First-principles data

MnLiCs<sub>2</sub>O<sub>4</sub> (Cmc2<sub>1</sub>), Cl<sub>O</sub> (site 2 of 3), 1-in-16 replacement by DFT-PBEsol -> total magnetic moment per cell 9 Bohr magnetons, largest atomic spin magnetic moment 2.134 Bohr magnetons